Computed values

## AlN, layered hexagonal, buckling suppressed by constraint, In dopant on 8.33% of cation sites, clamped to the wurtzite phase's (0001) plane at +1% biaxial strain, one quasi-random Al44In4N48 cell
r2SCAN+rVV10 results
remark: not checked against measurements
lattice parameter a: 3.170 Å
cell parameter c: 4.463 Å

## wz-Al₀.₆₇Sc₀.₃₃N:Zn,Hf with 8.33% Zn and 8.33% Hf as percentages of all cation sites, stress-free, one quasi-random Al24Sc16Hf4Zn4N48 cell, single domain
r2SCAN+rVV10 results
C33 at fixed internal atomic coordinates: 342 GPa

## a 5-atom Cu cluster on Ru(0001), with a full layer of H in fcc hollows, lowest form found, unreacted with the surface
r2SCAN+rVV10 results
remark: this method missed its lab check
energy gain per atom on clustering of isolated adatoms (positive if clustering is favourable): 0.47 eV
E/atom above the bulk metal: 0.85 eV
average binding energy per atom of the supported cluster, free-atom reference (positive = bound): 3.28 eV

## wz-Al₀.₆₇Sc₀.₃₃N with a cation-site In concentration of 8.33%, stress-free, one quasi-random Al28Sc16In4N48 cell
r2SCAN+rVV10 results
volume/cation: 23.81 Å3
ratio of the c to the a lattice parameter: 1.540
mean u parameter: 0.3931

## TiN(100) (clean surface), reaction MoO2Cl2 → MoO2Cl* + Cl* at a full inhibitor layer of pyridine (bound by pyridine → C5H4N* + ½ H2; 4.5 per nm²), 1.78 nm² cell, gas at 10 Pa
transition-state theory on optB88-vdW//r2SCAN+rVV10 results
remark: not checked against measurements; from a constrained structure, not a true saddle; the top may be a constrained point on the way into the layer; with estimated vibrations
log10 of the reverse rate constant in s⁻¹ at 400 °C: 4.6

## freestanding (011)-oriented monoclinic HfO₂ (P21/c) thin film with a thickness of 8 cation layers, with 3 HCl taken up on each face per 37 Å² cell
r2SCAN+rVV10 results
remark: not checked against measurements; some molecules are loosely bound and turn easily; sensitive to the arrangement of H; the k-mesh can miss a band edge
electron affinity measured from the bulk EC to the mean of the two surface vacuum levels: 4.22 eV

## the gas-phase dissociative ionization e⁻ + GaMe(NMe3) → Ga(NMe3) + CH3⁺ + 2 e⁻
PBE0-D3(BJ)//ωB97X-D3(BJ) results
remark: not checked against measurements
minimum energy thermochemically required for the reaction at 0 K: 12.53 eV

## Zr(C₁₂H₂₂N₂Si₂)₂ as a crystalline solid, molecular crystal, space group C2/c, 2 formula units per primitive cell
r2SCAN-D4//rev-vdW-DF2 results
remark: the same calculation in rev-vdW-DF2 missed its lab check on differences between like compounds
magnitude of the static lattice energy (vibrations neglected): 153.8 kJ/mol
molar enthalpy of sublimation at T = 298 K, taken as the electronic sublimation energy minus 2RT: 148.9 kJ/mol
van der Waals (D4) contribution to the static-lattice sublimation energy: 104.5 kJ/mol